First-principles data

Compound, Space group, System, Functional, Remark, D(E) averaged from about 0.4 eV below to about 0.4 eV above EF [states/eV per atom]
SrFe2P4, #139, -, DFT-r2SCAN, -, 0.529
LiBa5Nb4O15, #166, "niobium-site antimony (3-fold site), 1 in every 4 substituted", DFT-r2SCAN, -, 0.156
Ti2Zn5Sn, #55, "zinc-site silver (site 3 of 3), 1 in every 20 substituted", DFT-r2SCAN, -, 0.437
ordered TiTa0.5Nb0.5O4, #8, -, DFT-HSE06, "doubtful: the run may have ended in a false, metastable or unconverged electronic or spin state", 0.181
TaRu3B, #221, "neutral vacant tantalum site, 35-atom simulation cell", r2SCAN+rVV10, -, 0.471
La2Ag2SiSn, P3m1, -, DFT-HSE06, -, 0.175
Cu5Al4, #139, "copper-site nickel (next to 4 Al and 8 Cu), 1 in every 15 substituted", HSE12, -, 0.186
Th3P4-type La3S4, -, -, DFT-PBEsol, "doubtful: the average over energy may be far from the value at the Fermi level itself, and can even change the other way", 0.645
AgCu6Ge, #38, -, DFT-PBEsol, -, 0.284
MgLa2CoC, #123, "neutral interstitial carbon, 30-atom simulation cell", DFT-HSE06, -, 0.472
Mg5Ag5Zn2, #12, "neutral vacant silver site (13-fold site), 36-atom simulation cell", optB88-vdW, -, 0.300
Pt2Al3, #164, "platinum-site titanium, 1 in every 18 substituted", r2SCAN+rVV10, -, 0.266
Y2Pt2In3, #12, -, DFT-PBEsol, -, 0.602
Y2Sc2CSb2, #139, -, SOGGA, -, 0.712
NbWSSe3, #31, "sulfur-site tellurium, 1 in every 4 substituted", r2SCAN+SOC, -, 0.393
zirconium boride (ZrB2), #164, "zirconium-site palladium, 1 in every 18 substituted", DFT-r2SCAN, -, 0.157